Calculated properties

The neutral V_In defect in cubic AsIn in F-43m (32-atom cell, As-rich) was studied in SevenNet-l3i5+D3(BJ) (machine-learned potential), where its formation energy equals 1.2 eV.
The neutral Mo_Al defect (next to 8 Al, 2 Mo and 2 Ti) in TiMoAl6 intermetallic in C2/m (24-atom cell, from the pure elements) was studied in r²SCAN, where its formation energy equals 1.5 eV.
The neutral V_Se defect in 2H-Se2Ta (24-atom cell, Ta-rich) was studied in r²SCAN+D3(BJ), where its formation energy equals 1.1 eV.
Within r²SCAN, the neutral V_Hg defect (next to 1 Se and 3 Te) in ordered Hg0.75Zn0.25Se0.5Te0.5 in P1 (32-atom cell, from the pure elements) is found to have a formation energy of 1.6 eV.
Within r²SCAN, a neutral O interstitial in anatase HfO2 in I41/amd (30-atom cell, Hf-rich) is found to have a formation energy of 6.7 eV.
Within PBE+D3(BJ), the neutral V_Sb defect (site 2 of 3) in BiSb3SeTe5 in Cm (30-atom cell, from the pure elements) is found to have a formation energy of 2.0 eV.
A neutral Cu-on-Ru antisite in RuCuAl4 in I422 (24-atom cell, from the pure elements) was studied in vdW-DF-cx (remark: doubtful: it includes the strain energy of another functional's geometry), where its formation energy equals 1.1 eV.
Within r²SCAN+rVV10, a neutral Te vacancy (site 5 of 5) in W2Mo2Te5SSe2 in Cm (24-atom cell, from the pure elements) is found to have a formation energy of 2.5 eV.
The neutral V_Ti defect in LiTi2O4 (lithium titanium oxide) in I41/amd (28-atom cell, from the pure elements) was studied in r²SCAN, where its formation energy equals 3.3 eV.
The neutral Al_i defect in zincblende AlP (54-atom cell, Al-rich) was studied in GGA-PBE, where its formation energy equals 3.7 eV.
Within GGA-PBEsol, the neutral V_C defect in α-CTa2 (27-atom cell, C-rich) is found to have a formation energy of 3.1 eV.
Within GGA-PBE, the neutral V_Te defect (next to 2 Ag, 3 Ta and 7 Te) in LiAgTa2Te6 (lithium silver tantalum telluride) in C2/m (30-atom cell, from the pure elements) (remark: doubtful: it includes the strain energy of another functional's geometry) is found to have a formation energy of 1.1 eV.
A neutral Co interstitial in Ti3Co20B6 in Fm-3m (29-atom cell, from the pure elements) was studied in MACE-MPA-0 (machine-learned potential), where its formation energy equals 2.5 eV.
The neutral V_Ga defect in A15 GaNb3 in Pm-3n (32-atom cell, Nb-rich) was studied in GGA-PBE, where its formation energy equals 2.9 eV.
Within GGA-PBE, the neutral V_N defect in wurtzite GaN in P63mc (36-atom cell, N-rich) (remark: doubtful: it includes the strain energy of another functional's geometry) is found to have a formation energy of 3.3 eV.
The neutral V_Te defect (site 2 of 2) in ordered MoS0.75Se0.75Te0.5 in Pm (24-atom cell, from the pure elements) was studied in DFT-LDA (remark: doubtful: it includes the strain energy of another functional's geometry), where its formation energy equals 1.8 eV.
A neutral Cr vacancy in C15 NbCr2 in Fd-3m (24-atom cell, Cr-rich) was studied in MACE-MPA-0 (machine-learned potential), where its formation energy equals 2.7 eV.
Within GGA-PBE, the neutral V_Ge defect (site 2 of 2) in ordered Hf0.5Zr0.5GeO4 in I-4m2 (36-atom cell, from the pure elements) (remark: doubtful: it includes the strain energy of another functional's geometry) is found to have a formation energy of 10.9 eV.
Within MACE-MPA-0 (machine-learned potential), the neutral Zr_Hf defect in CHfNZr in Pmn21 (32-atom cell, from the pure elements) is found to have a formation energy of 0.2 eV.
Within r²SCAN, the neutral V_Pb defect in Y2Pd2Pb intermetallic in P4/mbm (30-atom cell, from the pure elements) is found to have a formation energy of 2.3 eV.
The neutral Al_Hf defect in HfZr2AlC4 (hafnium zirconium aluminum carbide) in Pmmm (32-atom cell, from the pure elements) was studied in GGA-PBEsol, where its formation energy equals 3.9 eV.
The neutral S_W defect in ordered W0.5Mo0.5SSe in P3m1 (24-atom cell, from the pure elements) was studied in SevenNet-0+D3(BJ) (machine-learned potential), where its formation energy equals 3.9 eV.
Within DFT-LDA, the neutral Ir_Mo defect in Ti2MoIrSi4 (titanium molybdenum iridium silicide) in Pm (32-atom cell, from the pure elements) (remark: doubtful: it includes the strain energy of another functional's geometry) is found to have a formation energy of -0.5 eV.
The neutral Se_i defect in ordered Sn0.5Ge0.5S0.5Se0.5 in R3m (28-atom cell, from the pure elements) was studied in PET-MAD-S 1.6 (machine-learned potential), where its formation energy equals 1.5 eV.
The neutral Cu_Ga defect in ordered CuGaS1.5Se0.5 in C2 (32-atom cell, from the pure elements) was studied in MACE-MPA-0 (machine-learned potential), where its formation energy equals 1.2 eV.
Within r²SCAN, a neutral Al interstitial in Al3BN4 in Cmc21 (32-atom cell, from the pure elements) is found to have a formation energy of 5.9 eV.
A neutral Zn-on-Cd antisite in CdZnO2 in P-4m2 (32-atom cell, from the pure elements) was studied in DFT-LDA, where its formation energy equals -1.0 eV.
The neutral V_Zn defect (site 1 of 2) in ordered ZnSi0.5Ge0.5As2 in I-4 (40-atom cell, from the pure elements) was studied in revPBE+D3(BJ) (remark: doubtful: it includes the strain energy of another functional's geometry), where its formation energy equals 2.0 eV.
The neutral V_Ge defect in β-Ge3N4 in P63/m (42-atom cell, Ge-rich) was studied in PET-OMat-S (machine-learned potential), where its formation energy equals 8.8 eV.
The neutral Se_Sb defect (6-fold site) in a sheet of Sb2Se3 (30-atom cell, Sb-rich) was studied in GGA-PBEsol (remark: doubtful), where its formation energy equals 1.8 eV.
Within PBE+D3(BJ), the neutral V_Ta defect in MoS2Se2Ta in P3m1 (24-atom cell, from the pure elements) is found to have a formation energy of 4.4 eV.
Within LAK, the neutral V_Sb defect (site 4 of 5) in ordered Ga0.6Al0.4Sb in Cm (30-atom cell, from the pure elements) (remark: doubtful: it includes the strain energy of another functional's geometry) is found to have a formation energy of 3.5 eV.